Simulation summary

crystal  case  method  remark  result
Si-CH3-terminated amorphous SiO2 (4.1 groups per nm²)  reaction BuSH → SBu* + H* (by S-H scission, opening one of the surface's Si-O bonds; BuSH = butanethiol), A = 1.45 nm², P = 10 Pa  transition-state theory on rev-vdW-DF2//r2SCAN+rVV10  this method missed its lab check on sticking probabilities; may include the release of crowding strain; one patch of a glass that a learned potential made; the product can fall back, so it assumes a further step that takes 1 s; the slab may have a lower form  log₁₀ of the net reaction rate per surface site (s⁻¹) at 150 °C, side reactions ignored -15.4; log₁₀ of the net reaction rate per surface site (s⁻¹) at 250 °C, side reactions ignored -15.2; log₁₀ of the net reaction rate per surface site (s⁻¹) at 350 °C, side reactions ignored -15.0; log₁₀ of the net reaction rate per surface site (s⁻¹) at 450 °C, side reactions ignored -14.9
amorphous Al2O3 with 7.2 OH per 100 Å² of surface  reaction O-H* + MoO2Cl2 → O-MoO2Cl* + HCl at a full inhibitor layer of dichlorodimethylsilane (bound by SiMe2Cl2 + H* → SiC2H6Cl* + HCl; 3.6 per nm²), A = 1.11 nm², P = 10 Pa  transition-state theory on rev-vdW-DF2//r2SCAN+rVV10  not checked against measurements; one patch of a glass that a learned potential made; the slab has a lower form; with estimated vibrations  log₁₀ of the net reaction rate per surface site (s⁻¹) at 250 °C, side reactions ignored -22.8; log₁₀ of the net reaction rate per surface site (s⁻¹) at 400 °C, side reactions ignored -17.8; log₁₀ of the net reaction rate per surface site (s⁻¹) at 550 °C, side reactions ignored -14.5
amorphous Si3N4 with 4.3 NH2 and 4.3 NH per nm²  reaction N-H* + HfCp2Me2 → N-Hf(C5H5)2Me* + CH4 (HfCp2Me2 = bis(cyclopentadienyl)dimethylhafnium) at a full inhibitor layer of butanal (bound by butanal → C4H8O*; 0.9 per nm²), 1.16 nm² cell, gas at 10 Pa  transition-state theory on HSE06-D3(BJ)//r2SCAN+rVV10  not checked against measurements; its edge-sharing tetrahedra may be unusually reactive; one patch of a glass that a learned potential made; the slab has a lower form; with estimated vibrations  log₁₀ of the net reaction rate per surface site (s⁻¹) at 150 °C, side reactions ignored -2.3; log₁₀ of the net reaction rate per surface site (s⁻¹) at 250 °C, side reactions ignored -2.4; log₁₀ of the net reaction rate per surface site (s⁻¹) at 350 °C, side reactions ignored -2.5
pristine Ru(0001)  reaction Mo(NMe2)4 → C8H23MoN4* + H* (by C-H scission; Mo(NMe2)4 = tetrakis(dimethylamido)molybdenum), A = 1.01 nm², P = 10 Pa  transition-state theory on r2SCAN+rVV10  this method missed its lab check on sticking probabilities; crowded by its periodic images  log₁₀ of the net reaction rate per surface site (s⁻¹) at 150 °C, side reactions ignored 4.2; log₁₀ of the net reaction rate per surface site (s⁻¹) at 250 °C, side reactions ignored 4.1; log₁₀ of the net reaction rate per surface site (s⁻¹) at 350 °C, side reactions ignored 4.1; log₁₀ of the net reaction rate per surface site (s⁻¹) at 450 °C, side reactions ignored 4.1
amorphous HfO2 with 6.7 OH per 100 Å² of surface  reaction [C2H5S]* + HfCl4 → Cl* + [C2H5S]HfCl3 at a full inhibitor layer of ethanethiol (bound by EtSH + OH* → C2H5S* + H2O; 3.3 per nm²), less one molecule per cell,, A = 1.19 nm², P = 10 Pa  transition-state theory on optB88-vdW//r2SCAN+rVV10  not checked against measurements; from a constrained structure, not a true saddle; in the adsorbed product the ligand only bridges to the surface; one patch of a glass that a learned potential made; the true top may be higher; with estimated vibrations  log₁₀ of the net reaction rate per surface site (s⁻¹) at 150 °C, side reactions ignored -5.2; log₁₀ of the net reaction rate per surface site (s⁻¹) at 250 °C, side reactions ignored -0.4; log₁₀ of the net reaction rate per surface site (s⁻¹) at 350 °C, side reactions ignored 2.8
pristine W(110)  reaction C2H5O* → C2H5* + O* at a full inhibitor layer of ethanol (bound by EtOH → C2H5O* + ½ H2; 6.7 per nm²), lateral cell area: 1.48 nm²  transition-state theory on optB88-vdW//r2SCAN+rVV10  r2SCAN+rVV10 missed its lab check on layers' densities and losses; a lower path may exist; the loss may only thin the layer; the products may lie far above their lowest places  log₁₀ of the net reaction rate per surface site (s⁻¹) at 150 °C, side reactions ignored 4.2; log₁₀ of the net reaction rate per surface site (s⁻¹) at 250 °C, side reactions ignored 6.0; log₁₀ of the net reaction rate per surface site (s⁻¹) at 350 °C, side reactions ignored 7.2; log₁₀ of the net reaction rate per surface site (s⁻¹) at 450 °C, side reactions ignored 7.7
bare Mo(110)  reaction HfCl4 → HfCl3* + Cl* at a full inhibitor layer of butanethiol (bound by BuSH → C4H9S* + ½ H2; 5.9 per nm²), 1.54 nm² cell, gas at 10 Pa  transition-state theory on r2SCAN+rVV10  not checked against measurements; from a constrained structure, not a true saddle; the final products' energy is unknown; the inhibitors move aside, over an unknown barrier; the top may be a constrained point on the way into the layer; with estimated vibrations  log₁₀ of the net reaction rate per surface site (s⁻¹) at 150 °C, side reactions ignored -37.2; log₁₀ of the net reaction rate per surface site (s⁻¹) at 250 °C, side reactions ignored -30.1; log₁₀ of the net reaction rate per surface site (s⁻¹) at 350 °C, side reactions ignored -25.2
pristine TiN(100)  reaction Mo(MeCp)(CO)2(NO) → O* + C8H7MoNO2* (Mo(MeCp)(CO)2(NO) = dicarbonyl(methylcyclopentadienyl)(nitrosyl)molybdenum) at a full inhibitor layer of acetic acid (bound by AcOH → C2H3O2* + ½ H2; 5.6 per nm²), A = 1.78 nm², P = 10 Pa  transition-state theory on rev-vdW-DF2//r2SCAN+rVV10  not checked against measurements; from a constrained structure, not a true saddle; its electronic state is in doubt; the final products' energy is unknown; the top may be a constrained point on the way into the layer; with estimated vibrations  log₁₀ of the net reaction rate per surface site (s⁻¹) at 150 °C, side reactions ignored -46.0; log₁₀ of the net reaction rate per surface site (s⁻¹) at 250 °C, side reactions ignored -37.9; log₁₀ of the net reaction rate per surface site (s⁻¹) at 350 °C, side reactions ignored -32.3